formula; symmetry; case; theory; remark; result; experiment
NiCu3; Pmmm; -; DFT-PBE; -; volume per atom 11.6 A^3/atom; -
B2C2InNa; P-3m1; at 3 GPa; DFT-PBEsol; -; density of electronic states g(E) within roughly 0.2 eV on either side of the Fermi level 0.232 states/eV per atom; -
Rh (elemental rhodium); -; -; DFT-PBEsol; -; "ρ_calc 12.66 g/cc; lattice parameter a 3.779 angstrom"; density 12450 kg/m³ (300 K), a = 3.796 Å (fcc, 293 K)
Fe2S2O9; Fdd2; -; PBE+U; -; ΔH_f -1.09 eV per atom; -
BrClCsISn; P4/mmm; -2.4% uniaxial strain along [100]; PET-OMAD-S (machine-learned potential); -; volume per atom 38.3 A^3/atom; -
HfNbO6Pb2; P4/mmm; at 5 GPa; DFT (r2SCAN); -; volume per atom 13.4 A^3/atom; -
TaNbCN; P3m1; -1.2% uniaxial strain along [0001]; SCAN; -; "density of electronic states g(E) within roughly 0.2 eV on either side of the Fermi level 0.475 states/eV per atom; average electron speed at the Fermi level 4.007 10⁵ m/s"; -
ordered Sn0.25Si0.75; P-4m2; -1% biaxial strain in the (110) plane; DFT-PBE; -; out-of-plane strain normal to (110) 0.798 %; -
Br2CaIRb; Pmma; -; AM05; doubtful; hole effective mass (harmonic mean over directions) 1.019 m_0; -
AuTlSe2; I-4m2; -0.5% biaxial strain in the (001) plane; DFT (r2SCAN); -; "lattice parameter a 3.758 angstrom; cell parameter along the c axis 14.62 angstrom; ρ_calc 9.001 g/cc; avg. NN distance r_NN 2.717 angstrom; shortest Se nearest-neighbour distance 2.519 angstrom; longest Se–X distance (X = first-shell neighbor) 2.519 angstrom"; -
Ga3Sb5Y2; Imm2; -; DFT-PBEsol; -; volume per atom 29.5 A^3/atom; -
Al2LaO6Y; P4/mmm; -; HSE06@PBE; -; theoretical min. direct gap 5.021 eV; -